Task: estimate the PBEsol on HSE06 geometries result for Li on Ga's site next to interstitial Be in wurtzite GaN (P63mc) (charge +1, spin 1/2, about Cs symmetry, nucleus: Li with 4 N at 1.91 to 1.98 Å, 1 Be at 1.93 Å and 3 Ga at 2.28 to 2.40 Å, part of the defect, 1.93 Å from the atom with the most spin).
Answer: isotropic ⁷Li hyperfine coupling a 6.82 MHz, axial ⁷Li hyperfine coupling b (A∥ = a + 2b) 2.57 MHz, quadrupole coupling eQVzz/h of ⁷Li -0.14 MHz and net spin on the atom (in its Voronoi cell) 0.020 electrons